First-principles data

According to G0W0@ωB97X-D3(BJ)//ωB97X-D3(BJ), gaseous MoCl5(hmds) (name: (bis(trimethylsilyl)amido)pentachloromolybdenum) (remark: not checked against measurements) has a vertical ionization energy from occupied level 19 (counted from the HOMO, degenerate levels as one) of 15.7 eV, a vertical ionization energy from occupied level 20 (counted from the HOMO, degenerate levels as one) of 16.3 eV, a vertical ionization energy from occupied level 21 (counted from the HOMO, degenerate levels as one) of 16.9 eV, a vertical ionization energy from occupied level 22 (counted from the HOMO, degenerate levels as one) of 22.5 eV, a vertical ionization energy from occupied level 23 (counted from the HOMO, degenerate levels as one) of 22.8 eV and a vertical ionization energy from occupied level 24 (counted from the HOMO, degenerate levels as one) of 23.5 eV.

According to G0W0@ωB97X-D3(BJ)//ωB97X-D3(BJ), gaseous Ir(hfac) (name: (hexafluoroacetylacetonato)iridium) (remark: not checked against measurements) has a vertical ionization energy from occupied level 19 (counted from the HOMO, degenerate levels as one) of 21.3 eV, a vertical ionization energy from occupied level 20 (counted from the HOMO, degenerate levels as one) of 22.4 eV, a vertical ionization energy from occupied level 21 (counted from the HOMO, degenerate levels as one) of 24.0 eV, a vertical ionization energy from occupied level 22 (counted from the HOMO, degenerate levels as one) of 24.9 eV, a vertical ionization energy from occupied level 23 (counted from the HOMO, degenerate levels as one) of 25.9 eV and a vertical ionization energy from occupied level 24 (counted from the HOMO, degenerate levels as one) of 33.4 eV.

According to G0W0@ωB97X-D3(BJ)//ωB97X-D3(BJ), gaseous TaCl4(NHtBu) (name: (tert-butylamido)tetrachlorotantalum) (remark: not checked against measurements) has a vertical ionization energy from occupied level 19 (counted from the HOMO, degenerate levels as one) of 16.9 eV, a vertical ionization energy from occupied level 20 (counted from the HOMO, degenerate levels as one) of 19.3 eV, a vertical ionization energy from occupied level 21 (counted from the HOMO, degenerate levels as one) of 23.0 eV, a vertical ionization energy from occupied level 22 (counted from the HOMO, degenerate levels as one) of 24.3 eV, a vertical ionization energy from occupied level 23 (counted from the HOMO, degenerate levels as one) of 24.4 eV and a vertical ionization energy from occupied level 24 (counted from the HOMO, degenerate levels as one) of 24.8 eV.

At the G0W0@ωB97X-D3(BJ)//ωB97X-D3(BJ) level, gaseous GeMeF2 (name: difluoro(methyl)germanium) (remark: not checked against measurements) shows a vertical ionization energy from occupied level 19 (counted from the HOMO, degenerate levels as one) of 36.3 eV.

At the G0W0@ωB97X-D3(BJ)//ωB97X-D3(BJ) level, gaseous RhCp(thf) (name: (cyclopentadienyl)(tetrahydrofuran)rhodium) (remark: not checked against measurements) shows a vertical ionization energy from occupied level 19 (counted from the HOMO, degenerate levels as one) of 16.9 eV, a vertical ionization energy from occupied level 20 (counted from the HOMO, degenerate levels as one) of 17.2 eV, a vertical ionization energy from occupied level 21 (counted from the HOMO, degenerate levels as one) of 17.7 eV, a vertical ionization energy from occupied level 22 (counted from the HOMO, degenerate levels as one) of 20.1 eV, a vertical ionization energy from occupied level 23 (counted from the HOMO, degenerate levels as one) of 20.6 eV and a vertical ionization energy from occupied level 24 (counted from the HOMO, degenerate levels as one) of 21.8 eV.

At the G0W0@ωB97X-D3(BJ)//ωB97X-D3(BJ) level, gaseous Nb(OEt)4 (name: tetraethoxoniobium) (remark: not checked against measurements) shows a vertical ionization energy from occupied level 19 (counted from the HOMO, degenerate levels as one) of 20.1 eV, a vertical ionization energy from occupied level 20 (counted from the HOMO, degenerate levels as one) of 23.8 eV and a vertical ionization energy from occupied level 21 (counted from the HOMO, degenerate levels as one) of 29.7 eV.

According to G0W0@ωB97X-D3(BJ)//ωB97X-D3(BJ), gaseous Fe(C4H6)(CO)3 (name: (butadiene)tricarbonyliron) (remark: not checked against measurements) has a vertical ionization energy from occupied level 19 (counted from the HOMO, degenerate levels as one) of 19.2 eV, a vertical ionization energy from occupied level 20 (counted from the HOMO, degenerate levels as one) of 20.9 eV, a vertical ionization energy from occupied level 21 (counted from the HOMO, degenerate levels as one) of 23.0 eV, a vertical ionization energy from occupied level 22 (counted from the HOMO, degenerate levels as one) of 26.1 eV and a vertical ionization energy from occupied level 23 (counted from the HOMO, degenerate levels as one) of 34.6 eV.

At the G0W0@ωB97X-D3(BJ)//ωB97X-D3(BJ) level, gaseous CoF2(NH2) (name: amidodifluorocobalt) (remark: not checked against measurements) shows a vertical ionization energy from occupied level 19 (counted from the HOMO, degenerate levels as one) of 17.2 eV, a vertical ionization energy from occupied level 20 (counted from the HOMO, degenerate levels as one) of 17.5 eV, a vertical ionization energy from occupied level 21 (counted from the HOMO, degenerate levels as one) of 17.8 eV, a vertical ionization energy from occupied level 22 (counted from the HOMO, degenerate levels as one) of 18.1 eV, a vertical ionization energy from occupied level 23 (counted from the HOMO, degenerate levels as one) of 27.3 eV and a vertical ionization energy from occupied level 24 (counted from the HOMO, degenerate levels as one) of 28.2 eV.